{"compound": "3R-MoS₂", "system": "iridium-on-molybdenum substitution", "method": "DD-RSH-CAM", "remark": "spin-orbit coupling matters here, and is left out; less sure for a partly filled d or f shell; a charge may not be stable", "double acceptor level (−/2−) above Ev [eV]": 1.23, "double acceptor level (−/2−) below Ec [eV]": 0.09}
{"compound": "wurtzite BeO", "space_group": "P6₃mc, no. 186", "system": "rhenium-on-beryllium substitution", "method": "r²SCAN with HSE06 band edges", "remark": "spin-orbit coupling matters here, and is left out; less sure for a partly filled d or f shell; the host's gap may be too narrow", "donor level (+/0) above Ev [eV]": 5.36, "donor level (+/0) below Ec [eV]": 4.20, "acceptor level (0/−) above Ev [eV]": 6.58, "acceptor level (0/−) below Ec [eV]": 2.98}
{"compound": "InAl3As4", "space_group": "P-43m", "system": "vanadium (V, which isn't a vacancy) on In's site, an ordered alloy", "method": "r²SCAN with HSE06 band edges", "remark": "less sure for a partly filled d or f shell; this method missed its lab check", "acceptor level (0/−) above Ev [eV]": 1.70, "acceptor level (0/−) below Ec [eV]": 0.45}
{"compound": "ZrHfO₄", "space_group": "Cmmm, no. 65", "system": "rhodium-on-zirconium substitution", "method": "r²SCAN with HSE06 band edges", "remark": "less sure for a partly filled d or f shell; an unsure finite-size correction; the host's gap may be too narrow", "transition level (3−/5−) above Ev [eV]": 4.75, "transition level (3−/5−) below Ec [eV]": 0.55}
{"compound": "zircon (ZrSiO₄)", "system": "aluminum-on-silicon substitution neighboring a phosphorus-on-silicon substitution, most stable configuration of each charge state", "method": "DD-r²SCAN", "remark": "the pair may not be bound; not checked against measurements", "transition level (0/2−) above Ev [eV]": 6.73, "∂(ε(0/-2) − E_VBM)/∂P [meV/GPa]": 25, "pressure dependence of the (0/-2) level depth below EC, d(EC − ET)/dP [meV/GPa]": 2}
{"compound": "4H-SiC", "system": "carbon vacancy defect neighboring the hydrogen interstitial, h configuration on the C sublattice, M(q = +3) = 0 μ_B, M(q = +2) = 1 μ_B, with the q = +3 state metastable", "method": "DFT (r2SCAN)", "remark": "one charge is never the lowest (negative U); this method missed its lab check", "triple donor level (3+/2+) above Ev [eV]": 0.40, "triple donor level (3+/2+) below Ec [eV]": 2.20}
{"compound": "β-Si₃N₄", "system": "technetium-on-silicon substitution, M_tot = 3 μ_B at q = -4, M_tot = 2 μ_B at q = -5", "method": "HISS", "remark": "one charge is never the lowest (negative U); an unsure charge correction; this method missed its lab check", "transition level (4−/5−) above Ev [eV]": 5.23, "transition level (4−/5−) below Ec [eV]": 1.40}
{"compound": "monoclinic HfO2", "space_group": "P21/c", "system": "Si on Hf's site next to W on Hf's site, net spin 2 μB at charge 0 and 1 μB at charge -1, in a metastable form at charge -1", "method": "hybrid DFT (HSE06)", "acceptor level (0/−) above Ev [eV]": 5.07, "acceptor level (0/−) below Ec [eV]": 0.65}